Relaxed structures from a DFT study of SiH2Cl2 adsorbed on Ni-terminated δ-Ni2Si(100) (axes b < a < c) precovered with 13.4 Si per nm²

They can include metastable forms and reference structures, such as a clean host or a free molecule. Learned potentials proposed many of the starting structures, and made any amorphous part.

A slab (Cl2H2Ni48Si39), relaxed in rev-vdW-DF2 with the first 32 atoms held:
91
Lattice="10.2355 0 0 -0.551 10.2207 0 0 0 27.5" pbc="T T F"
Ni 0.311 1.679 6
Ni 7.85 4.234 6
Ni 5.154 6.789 6
Ni 2.457 9.344 6
Ni 4.737 0.949 6.646
Ni 2.041 3.504 6.646
Ni 9.58 6.059 6.646
Ni 6.883 8.614 6.646
Si 9.008 0.055 6.872
Si 6.311 2.61 6.872
Si 3.615 5.165 6.872
Si 0.918 7.72 6.872
Si 2.542 1.332 7.232
Si -0.155 3.887 7.232
Si 7.384 6.443 7.232
Si 4.687 8.998 7.232
Ni 8.507 2.226 7.459
Ni 5.81 4.782 7.459
Ni 3.114 7.337 7.459
Ni 0.417 9.892 7.459
Ni 6.777 0.401 8.104
Ni 4.081 2.956 8.104
Ni 1.384 5.511 8.104
Ni 8.923 8.067 8.104
Ni 0.762 2.154 8.508
Ni 8.3 4.709 8.508
Ni 5.604 7.264 8.508
Ni 2.907 9.819 8.508
Ni 9.268 0.329 9.154
Ni 6.571 2.884 9.154
Ni 3.874 5.439 9.154
Ni 1.178 7.994 9.154
Si 5 1.224 9.3
Si 2.301 3.781 9.3
Si 9.842 6.333 9.296
Si 7.143 8.891 9.296
Si 8.764 2.499 9.737
Si 6.077 5.064 9.686
Si 3.372 7.608 9.737
Si 0.684 10.174 9.685
Ni 2.809 1.615 9.907
Ni 0.101 4.157 9.921
Ni 7.651 6.725 9.908
Ni 4.943 9.268 9.921
Ni 7.234 0.885 10.603
Ni 1.843 5.993 10.603
Ni 4.578 3.482 10.66
Ni 9.419 8.59 10.657
Ni 0.279 1.578 11.088
Ni 7.748 4.196 11.096
Ni 5.121 6.685 11.095
Ni 2.358 9.307 11.088
Ni 4.694 0.936 11.567
Ni 2.03 3.46 11.567
Ni 9.54 6.046 11.563
Ni 6.872 8.574 11.563
Si 6.241 2.553 12.01
Si 3.562 5.092 12.01
Si 0.849 7.663 12.005
Si 8.403 10.204 12.005
Si 2.473 1.26 12.129
Si 7.32 6.375 12.132
Si -0.183 3.856 12.171
Si 4.657 8.968 12.171
Ni 8.508 2.221 12.458
Ni 3.108 7.337 12.457
Ni 5.786 4.757 12.749
Ni 0.39 9.864 12.736
Ni 6.724 0.354 13.047
Ni 1.339 5.456 13.048
Ni 3.931 2.798 13.23
Ni 8.779 7.915 13.226
Si 0.09 1.509 13.937
Si 7.708 4.009 13.916
Si 4.936 6.636 13.915
Si 2.299 9.114 13.937
Si 4.567 0.71 14.066
Si 1.811 3.322 14.066
Si 9.424 5.824 14.053
Si 6.656 8.447 14.052
Si 8.011 1.716 14.7
Si 2.631 6.814 14.7
Si 5.119 4.051 14.852
Si -0.259 9.179 14.851
Si 6.463 0.072 15.475
Si 1.072 5.18 15.475
H 7.255 6.318 15.961
Si 7.232 6.298 17.448
H 8.159 7.289 18.045
Cl 7.785 4.414 18.057
Cl 5.315 6.727 18.053

A slab (Cl2H2Ni48Si39), relaxed in rev-vdW-DF2 with the first 32 atoms held:
91
Lattice="10.2355 0 0 -0.551 10.2207 0 0 0 27.5" pbc="T T F"
Ni 0.311 1.679 6
Ni 7.85 4.234 6
Ni 5.154 6.789 6
Ni 2.457 9.344 6
Ni 4.737 0.949 6.646
Ni 2.041 3.504 6.646
Ni 9.58 6.059 6.646
Ni 6.883 8.614 6.646
Si 9.008 0.055 6.872
Si 6.311 2.61 6.872
Si 3.615 5.165 6.872
Si 0.918 7.72 6.872
Si 2.542 1.332 7.232
Si -0.155 3.887 7.232
Si 7.384 6.443 7.232
Si 4.687 8.998 7.232
Ni 8.507 2.226 7.459
Ni 5.81 4.782 7.459
Ni 3.114 7.337 7.459
Ni 0.417 9.892 7.459
Ni 6.777 0.401 8.104
Ni 4.081 2.956 8.104
Ni 1.384 5.511 8.104
Ni 8.923 8.067 8.104
Ni 0.762 2.154 8.508
Ni 8.3 4.709 8.508
Ni 5.604 7.264 8.508
Ni 2.907 9.819 8.508
Ni 9.268 0.329 9.154
Ni 6.571 2.884 9.154
Ni 3.874 5.439 9.154
Ni 1.178 7.994 9.154
Si 5 1.223 9.299
Si 2.301 3.781 9.299
Si 9.842 6.334 9.297
Si 7.143 8.891 9.298
Si 8.763 2.501 9.736
Si 6.078 5.064 9.684
Si 3.374 7.607 9.738
Si 0.684 10.174 9.687
Ni 2.81 1.615 9.905
Ni 0.1 4.157 9.921
Ni 7.651 6.724 9.91
Ni 4.944 9.267 9.922
Ni 7.235 0.885 10.603
Ni 1.842 5.993 10.602
Ni 4.579 3.483 10.661
Ni 9.418 8.589 10.656
Ni 0.279 1.583 11.083
Ni 7.746 4.197 11.098
Ni 5.122 6.681 11.101
Ni 2.362 9.308 11.082
Ni 4.694 0.936 11.566
Ni 2.03 3.459 11.566
Ni 9.54 6.047 11.565
Ni 6.873 8.574 11.567
Si 6.242 2.553 12.009
Si 3.561 5.091 12.011
Si 0.85 7.664 12.002
Si 8.405 10.204 12.003
Si 2.473 1.259 12.126
Si 7.321 6.375 12.137
Si -0.183 3.857 12.171
Si 4.658 8.969 12.172
Ni 8.51 2.22 12.459
Ni 3.106 7.339 12.455
Ni 0.392 9.864 12.721
Ni 5.788 4.755 12.762
Ni 6.725 0.356 13.047
Ni 1.339 5.455 13.047
Ni 3.93 2.795 13.228
Ni 8.781 7.917 13.233
Si 0.092 1.504 13.939
Si 7.716 4.01 13.906
Si 4.936 6.642 13.904
Si 2.295 9.113 13.94
Si 4.567 0.707 14.065
Si 1.811 3.32 14.063
Si 9.427 5.828 14.057
Si 6.659 8.449 14.058
Si 8.011 1.717 14.7
Si 2.634 6.81 14.696
Si -0.246 9.192 14.849
Si 5.103 4.042 14.853
Si 6.462 0.072 15.475
Si 1.077 5.177 15.474
H 7.108 6.135 15.963
Si 6.988 6.26 17.44
Cl 5.126 7.02 17.874
H 7.164 4.969 18.147
Cl 8.442 7.576 18.059

A slab (Cl2H2Ni48Si39), relaxed in rev-vdW-DF2 with the first 32 atoms held:
91
Lattice="10.2355 0 0 -0.551 10.2207 0 0 0 27.5" pbc="T T F"
Ni 0.311 1.679 6
Ni 7.85 4.234 6
Ni 5.154 6.789 6
Ni 2.457 9.344 6
Ni 4.737 0.949 6.646
Ni 2.041 3.504 6.646
Ni 9.58 6.059 6.646
Ni 6.883 8.614 6.646
Si 9.008 0.055 6.872
Si 6.311 2.61 6.872
Si 3.615 5.165 6.872
Si 0.918 7.72 6.872
Si 2.542 1.332 7.232
Si -0.155 3.887 7.232
Si 7.384 6.443 7.232
Si 4.687 8.998 7.232
Ni 8.507 2.226 7.459
Ni 5.81 4.782 7.459
Ni 3.114 7.337 7.459
Ni 0.417 9.892 7.459
Ni 6.777 0.401 8.104
Ni 4.081 2.956 8.104
Ni 1.384 5.511 8.104
Ni 8.923 8.067 8.104
Ni 0.762 2.154 8.508
Ni 8.3 4.709 8.508
Ni 5.604 7.264 8.508
Ni 2.907 9.819 8.508
Ni 9.268 0.329 9.154
Ni 6.571 2.884 9.154
Ni 3.874 5.439 9.154
Ni 1.178 7.994 9.154
Si 5 1.224 9.298
Si 2.301 3.781 9.3
Si 9.842 6.334 9.299
Si 7.143 8.891 9.298
Si 8.766 2.498 9.737
Si 6.077 5.063 9.686
Si 3.371 7.609 9.736
Si 0.684 10.174 9.685
Ni 2.809 1.615 9.908
Ni 0.101 4.157 9.922
Ni 7.652 6.725 9.906
Ni 4.943 9.268 9.92
Ni 7.235 0.883 10.601
Ni 1.842 5.995 10.604
Ni 4.577 3.481 10.659
Ni 9.42 8.591 10.658
Ni 0.28 1.576 11.095
Ni 7.752 4.196 11.089
Ni 5.119 6.687 11.089
Ni 2.356 9.307 11.093
Ni 4.696 0.937 11.566
Ni 2.03 3.463 11.568
Ni 9.536 6.047 11.566
Ni 6.872 8.569 11.565
Si 6.243 2.552 12.005
Si 3.56 5.093 12.008
Si 0.849 7.663 12.006
Si 8.403 10.201 12.006
Si 2.477 1.264 12.132
Si 7.315 6.369 12.127
Si -0.183 3.859 12.173
Si 4.657 8.966 12.17
Ni 8.504 2.225 12.454
Ni 3.112 7.334 12.461
Ni 5.784 4.753 12.736
Ni 0.394 9.865 12.744
Ni 6.729 0.344 13.044
Ni 1.333 5.465 13.048
Ni 3.934 2.803 13.233
Ni 8.774 7.907 13.228
Si 0.096 1.517 13.922
Si 7.694 4.004 13.933
Si 4.935 6.621 13.931
Si 2.308 9.12 13.927
Si 4.576 0.713 14.057
Si 1.814 3.329 14.066
Si 9.412 5.82 14.064
Si 6.655 8.433 14.061
Si 8.018 1.7 14.687
Si 2.623 6.824 14.7
Si -0.279 9.171 14.845
Si 5.135 4.067 14.853
Si 6.465 0.069 15.471
Si 1.073 5.182 15.471
Cl 2.557 1.265 17.077
Cl 9.744 2.452 17.896
H -0.187 9.916 18.142
Si 0.942 1.044 18.342
H 1.418 1.291 19.724

A slab (Cl2H2Ni48Si39), relaxed in rev-vdW-DF2 with the first 32 atoms held:
91
Lattice="10.2355 0 0 -0.551 10.2207 0 0 0 27.5" pbc="T T F"
Ni 0.311 1.679 6
Ni 7.85 4.234 6
Ni 5.154 6.789 6
Ni 2.457 9.344 6
Ni 4.737 0.949 6.646
Ni 2.041 3.504 6.646
Ni 9.58 6.059 6.646
Ni 6.883 8.614 6.646
Si 9.008 0.055 6.872
Si 6.311 2.61 6.872
Si 3.615 5.165 6.872
Si 0.918 7.72 6.872
Si 2.542 1.332 7.232
Si -0.155 3.887 7.232
Si 7.384 6.443 7.232
Si 4.687 8.998 7.232
Ni 8.507 2.226 7.459
Ni 5.81 4.782 7.459
Ni 3.114 7.337 7.459
Ni 0.417 9.892 7.459
Ni 6.777 0.401 8.104
Ni 4.081 2.956 8.104
Ni 1.384 5.511 8.104
Ni 8.923 8.067 8.104
Ni 0.762 2.154 8.508
Ni 8.3 4.709 8.508
Ni 5.604 7.264 8.508
Ni 2.907 9.819 8.508
Ni 9.268 0.329 9.154
Ni 6.571 2.884 9.154
Ni 3.874 5.439 9.154
Ni 1.178 7.994 9.154
Si 5 1.223 9.297
Si 2.301 3.781 9.298
Si 9.842 6.334 9.299
Si 7.143 8.892 9.299
Si 8.767 2.497 9.738
Si 6.077 5.063 9.687
Si 3.37 7.611 9.736
Si 0.684 10.174 9.684
Ni 2.808 1.614 9.91
Ni 0.101 4.157 9.922
Ni 7.652 6.726 9.905
Ni 4.942 9.268 9.921
Ni 7.236 0.882 10.602
Ni 1.841 5.996 10.603
Ni 4.575 3.479 10.656
Ni 9.421 8.593 10.661
Ni 0.28 1.571 11.101
Ni 7.756 4.197 11.082
Ni 5.121 6.693 11.083
Ni 2.353 9.307 11.098
Ni 4.698 0.937 11.565
Ni 2.031 3.464 11.567
Ni 9.536 6.047 11.566
Ni 6.872 8.569 11.566
Si 6.243 2.554 12.002
Si 3.562 5.094 12.003
Si 0.848 7.663 12.009
Si 8.403 10.202 12.01
Si 2.479 1.265 12.137
Si 7.315 6.37 12.126
Si -0.184 3.858 12.172
Si 4.659 8.967 12.171
Ni 8.499 2.229 12.454
Ni 3.117 7.331 12.459
Ni 5.785 4.754 12.721
Ni 0.394 9.865 12.762
Ni 6.733 0.345 13.047
Ni 1.331 5.467 13.047
Ni 3.939 2.807 13.233
Ni 8.772 7.906 13.228
Si 0.094 1.531 13.904
Si 7.688 4.003 13.94
Si 4.934 6.615 13.939
Si 2.323 9.12 13.906
Si 4.584 0.718 14.057
Si 1.817 3.339 14.058
Si 9.409 5.818 14.065
Si 6.654 8.43 14.062
Si 8.027 1.7 14.696
Si 2.618 6.827 14.7
Si 5.147 4.082 14.848
Si -0.291 9.153 14.853
Si 6.47 0.067 15.474
Si 1.069 5.183 15.475
H 2.265 1.024 15.963
Si 2.139 1.15 17.439
Cl 0.279 1.918 17.865
Cl 3.596 2.46 18.063
H 1.755 10.079 18.146

A slab (Cl2H2Ni48Si39), relaxed in rev-vdW-DF2 with the first 32 atoms held:
91
Lattice="10.2355 0 0 -0.551 10.2207 0 0 0 27.5" pbc="T T F"
Ni 0.311 1.679 6
Ni 7.85 4.234 6
Ni 5.154 6.789 6
Ni 2.457 9.344 6
Ni 4.737 0.949 6.646
Ni 2.041 3.504 6.646
Ni 9.58 6.059 6.646
Ni 6.883 8.614 6.646
Si 9.008 0.055 6.872
Si 6.311 2.61 6.872
Si 3.615 5.165 6.872
Si 0.918 7.72 6.872
Si 2.542 1.332 7.232
Si -0.155 3.887 7.232
Si 7.384 6.443 7.232
Si 4.687 8.998 7.232
Ni 8.507 2.226 7.459
Ni 5.81 4.782 7.459
Ni 3.114 7.337 7.459
Ni 0.417 9.892 7.459
Ni 6.777 0.401 8.104
Ni 4.081 2.956 8.104
Ni 1.384 5.511 8.104
Ni 8.923 8.067 8.104
Ni 0.762 2.154 8.508
Ni 8.3 4.709 8.508
Ni 5.604 7.264 8.508
Ni 2.907 9.819 8.508
Ni 9.268 0.329 9.154
Ni 6.571 2.884 9.154
Ni 3.874 5.439 9.154
Ni 1.178 7.994 9.154
Si 5 1.224 9.3
Si 2.301 3.781 9.3
Si 9.842 6.333 9.297
Si 7.143 8.891 9.296
Si 8.764 2.499 9.737
Si 6.077 5.064 9.686
Si 3.372 7.608 9.737
Si 0.684 10.174 9.685
Ni 2.809 1.615 9.907
Ni 0.101 4.157 9.921
Ni 7.651 6.725 9.908
Ni 4.943 9.268 9.921
Ni 7.234 0.885 10.603
Ni 1.843 5.993 10.603
Ni 4.578 3.481 10.66
Ni 9.419 8.59 10.658
Ni 0.279 1.578 11.088
Ni 7.748 4.196 11.096
Ni 5.121 6.685 11.096
Ni 2.358 9.306 11.088
Ni 4.693 0.936 11.568
Ni 2.03 3.459 11.568
Ni 9.54 6.046 11.564
Ni 6.872 8.574 11.563
Si 6.241 2.553 12.01
Si 3.561 5.091 12.01
Si 0.849 7.663 12.005
Si 8.403 10.203 12.005
Si 2.472 1.259 12.129
Si 7.32 6.375 12.132
Si -0.183 3.855 12.171
Si 4.657 8.967 12.171
Ni 8.507 2.221 12.458
Ni 3.108 7.337 12.458
Ni 5.786 4.756 12.748
Ni 0.39 9.863 12.736
Ni 6.724 0.353 13.048
Ni 1.339 5.455 13.048
Ni 3.93 2.797 13.23
Ni 8.778 7.914 13.227
Si 0.089 1.508 13.937
Si 7.707 4.008 13.915
Si 4.936 6.634 13.915
Si 2.299 9.113 13.937
Si 4.567 0.709 14.066
Si 1.811 3.321 14.066
Si 9.424 5.824 14.053
Si 6.656 8.446 14.053
Si 8.01 1.716 14.7
Si 2.631 6.813 14.7
Si 5.119 4.05 14.851
Si -0.259 9.178 14.851
Si 6.463 0.072 15.475
Si 1.072 5.18 15.475
H 7.258 6.324 15.983
Si 7.223 6.266 17.468
Cl 7.778 4.37 18.038
Cl 5.3 6.675 18.069
H 8.141 7.244 18.099
